| crystal | space group | case | theory | remark | result |
|---|---|---|---|---|---|
| tetragonal lanthanum oxide chloride | P4/nmm | biaxial ε∥ = +3%, (001) plane | PBEsol | - | energy relative to the unstrained cell 12.48 meV/atom; mean in-plane stress, positive in tension 3.419 GPa |
| Mg2SiO4 | Fd-3m | +5.4% shear strain between [001] and [110] | r2SCAN+D4 | - | energy relative to the unstrained cell 11.91 meV/atom; shear stress 7.602 GPa |
| GaAlAsSb | P3m1 | -1% biaxial strain in the (0001) plane | PBEsol | - | energy relative to the unstrained cell 2.442 meV/atom; mean in-plane stress, positive in tension -1.460 GPa |
| TiTaNi2Al4 | Pmm2 | shear strain of +2.25% between the [001] and [010] directions | PBE | doubtful: it includes the strain energy of another functional's geometry | energy relative to the unstrained cell 0.686 meV/atom |
| SnPtS4 | C2/m | under uniaxial strain of -1.5% in the [001] direction | PET-OMat-S+D3(BJ) (machine-learned potential) | - | energy relative to the unstrained cell 1.891 meV/atom; uniaxial stress, positive in tension -1.934 GPa |
| tetragonal barium dioxide | I4/mmm | biaxial ε∥ = +1.6%, (100) plane | PBE | - | energy relative to the unstrained cell 3.348 meV/atom; mean in-plane stress, positive in tension 1.859 GPa |
| Ir2PtNiSi4 | Pm | under uniaxial strain of -1.2% in the [100] direction | PET-OMat-S (machine-learned potential) | - | energy relative to the unstrained cell 1.444 meV/atom; uniaxial stress, positive in tension -2.803 GPa |
| Ga5AlP3As3 | Pmm2 | +2% strain along [001], no Poisson relaxation | GFN1-xTB (tight binding) | - | energy relative to the unstrained cell 2.668 meV/atom; uniaxial stress, positive in tension 1.843 GPa |
| Al4P2AsSb | Pmm2 | biaxial ε∥ = -2%, (010) plane | PET-OMat-S (machine-learned potential) | - | energy relative to the unstrained cell 8.325 meV/atom; mean in-plane stress, positive in tension -2.866 GPa |
| Bi2Te2Se | R-3m | biaxial ε∥ = -3%, (0001) plane | GFN1-xTB (tight binding) | - | energy relative to the unstrained cell 8.146 meV/atom; mean in-plane stress, positive in tension -1.552 GPa |
| GeSiO4 | C2 | biaxial ε∥ = -2%, (001) plane | PBEsol | - | energy relative to the unstrained cell 2.612 meV/atom; mean in-plane stress, positive in tension -1.373 GPa |
| NbTe2 | - | sheet, -1.2% biaxial strain in its plane | PET-MAD-S 1.6 (machine-learned potential) | - | energy relative to the unstrained cell 2.244 meV/atom; mean in-plane stress, positive in tension -0.764 N/m |
| O3-NaRhO2 | R-3m | +1.5% biaxial strain in the (0001) plane | PBE | - | energy relative to the unstrained cell 4.553 meV/atom; mean in-plane stress, positive in tension 4.242 GPa |
| plattnerite (plumbic oxide) | - | under uniaxial strain of +1.6% in the [110] direction | PBE | - | energy relative to the unstrained cell 1.853 meV/atom; uniaxial stress, positive in tension 2.659 GPa |
| Sn2Si | Imma | under uniaxial strain of -0.5% in the [010] direction | GFN1-xTB (tight binding) | - | energy relative to the unstrained cell 0.142 meV/atom; uniaxial stress, positive in tension -0.285 GPa |
| rock-salt SnP | Fm-3m | -3% uniaxial strain along [001] | vdW-DF2 | doubtful | energy relative to the unstrained cell 7.234 meV/atom |